Computed values

## ZrAg<sub>2</sub>In (space group P4mm)
MS-PBEl results
remark: doubtful: it includes the strain energy of another functional's geometry
heat of formation: -0.2 eV per atom